DFT results

formula	space group	functional	C_abs/V of a small sphere in water (400–700 nm) [μm²/μm³]	C_abs/V of a small sphere in water (700–1350 nm) [μm²/μm³]
TmNiGe	Pnma	r2SCAN meta-GGA	16	7.3
MgGa3Al2	Cmmm	r2SCAN meta-GGA	3.0	1.2
lanthanum yttrium aluminum carbide (La2YAlC)	P4/mmm	r2SCAN meta-GGA	18	5.3
calcium palladium antimonide (CaPdSb)	Pnma	r2SCAN meta-GGA	13	15
V4AlC2As	P-6m2	r2SCAN meta-GGA	13	4.4
titanium ruthenium silicide (TiRu4Si3)	Pmmm	r2SCAN meta-GGA	6.7	3.1
intermetallic Cu4InGa	F-43m	r2SCAN meta-GGA	14	2.2
intermetallic V2NiRh3	Cmmm	r2SCAN meta-GGA	7.1	2.2
niobium gold tin carbide (Nb4AuSnC2)	P-6m2	r2SCAN meta-GGA	14	3.9
intermetallic Sc2CoAl3	P63/mmc	r2SCAN meta-GGA	15	4.3
intermetallic ZrHg2In	P4/mmm	r2SCAN meta-GGA	13	3.9
intermetallic CaCuZn	Pnma	r2SCAN meta-GGA	25	4.8
intermetallic Sc3Ni6Zn2	Im-3m	r2SCAN meta-GGA	15	3.6
Zr4FeCo3	I4/mmm	r2SCAN meta-GGA	11	6.9
intermetallic YPtGa	Pnma	r2SCAN meta-GGA	21	6.9
iron cobalt silicide (Fe6CoSi)	P4/mmm	r2SCAN meta-GGA	15	4.8